β-Si3N4(0001) (6.0 NH2/nm², 6.0 NH/nm²), N atom (in Cl4H2NSi2; bonded to 2 H and Si; donating an H bond to N) of the adsorbed product of the step N-Si(SiCl3)Cl2* + NH3 → N-Si(SiCl3)Cl(NH2)* + HCl (earlier: Si2Cl6 binds at N-H and loses Cl as HCl; SiCl3 = trichlorosilyl), θ = 0.67 nm⁻² by r2SCAN+rVV10 (remark: the product may have lower forms) => shortest bond length N-H 1.01 Å, longest bond length N-H 1.02 Å, bond length N-Si 1.69 Å, hydrogen-bond length from H to its acceptor (donated to N) 2.05 Å, height above the adsorbate-free surface's top heavy atom 2.0 Å
AlN(10-10) with 1 ML of NH2 on Al and 1 ML of H on N (1 ML = one per top-layer atom of that element), surface N atom (bonded to 3 H and Al; donating an H bond to N, donating an H bond to S; 0.1 Å above the adsorbate-free surface's top heavy atom) beside reacted H2S (split into SH (with no bond to the surface) and H (on N)), θ = 1.08 nm⁻² by r2SCAN+rVV10 (remark: other products may be lower) => shortest bond length N-H 1.02 Å, longest bond length N-H 1.06 Å, bond length N-Al 1.92 Å, hydrogen-bond length from H to its acceptor (donated to N) 1.93 Å, hydrogen-bond length from H to its acceptor (donated to S) 2.14 Å
α-cristobalite SiO2(101) with 4.9 NH2 per nm², surface N atom (bonded to 2 H and Si; 0.4 Å below the surface's top heavy atom; one of 4 alike) by r2SCAN+rVV10 (remark: one of several forms of this termination; the surface is metastable, as it has a lower form) => shortest bond length N-H 1.01 Å, longest bond length N-H 1.02 Å, bond length N-Si 1.71 Å